{"compound": "InLaPt4", "space_group": "F-43m", "method": "MS-B86bl", "energy of formation [eV/atom]": -0.85}
{"compound": "Si3As4", "space_group": "P6_3/m", "method": "r2SCAN+SOC", "energy of formation [eV/atom]": 0.18}
{"compound": "HfNb2Se6", "space_group": "P-31m", "method": "DFT-r2SCAN", "remark": "doubtful: it includes the strain energy of another functional's geometry", "energy of formation [eV/atom]": -1.10}
{"compound": "HfTa2NbC4", "space_group": "P4/mmm", "method": "r2SCAN+rVV10", "remark": "doubtful: it includes the strain energy of another functional's geometry", "energy of formation [eV/atom]": -0.83}